Calculations on an O atom (bonded to 2 Ga and 1 Zn; 3.12 Å from the defect) at interstitial H (charge -1; as H on metal; nearest metals Ga at 1.5 Å, Zn at 2.2 Å, Ga at 2.7 Å, Ga at 3.0 Å and Ga at 3.3 Å) in amorphous Ga-Zn-O with Ga:Zn = 5:1 with r2SCAN (remark: such values missed their lab check; a learned potential made the glass; usually not the lowest form at this charge; includes a lasting rearrangement of the glass) yield a C_Q(¹⁷O) of 4.72 MHz and an asymmetry parameter η of the electric field gradient tensor of 0.24.

With r2SCAN, we obtain for an O atom (bonded to 3 In and 1 Ga; to 2 In and 1 Ga without the defect; 2.95 Å from the defect) at an O vacancy holding one H (charge -1; as H on metal; the missing O was bonded to 3 In and 1 Ga; nearest metals Ga at 1.7 Å, In at 1.9 Å, In at 2.4 Å, In at 2.5 Å and In at 3.6 Å) in amorphous In-Ga-O with In:Ga = 3:1 (remark: such values missed their lab check; a learned potential made the glass; it may ionize in a larger cell; metals trap two of the electrons, and in HSE06 such forms are almost never as stable as charge +1; the sign means little, as η is near 1) a C_Q(¹⁷O) of -3.79 MHz and an asymmetry parameter η of the electric field gradient tensor of 0.91.

With HSE06 on r2SCAN geometries, we obtain for an O atom (bonded to 2 In and 2 Zn; 3.92 Å from the defect) at interstitial H (charge -1; as H on metal; nearest metals Zn at 1.7 Å, In at 1.9 Å, Zn at 2.6 Å, In at 3.2 Å and In at 3.3 Å) in amorphous In-Ga-Zn oxide (In:Ga:Zn = 5:1:3) (remark: such values missed their lab check; a learned potential made the glass; usually not the lowest form at this charge; includes a lasting rearrangement of the glass) a C_Q(¹⁷O) of -2.20 MHz.

Calculations on an O atom (bonded to 2 Ga and 1 Zn; 3.68 Å from the defect) at an O vacancy (charge +2; the missing O was bonded to 2 Ga and 1 Zn; nearest metals Zn at 2.0 Å, Ga at 2.3 Å, Ga at 2.6 Å, In at 3.0 Å and Ga at 3.7 Å) in amorphous In-Ga-Zn oxide (In:Ga:Zn = 1:4:1) with HSE06 on r2SCAN geometries (remark: such values missed their lab check; a learned potential made the glass; includes a lasting rearrangement of the glass) yield a C_Q(¹⁷O) of 5.58 MHz.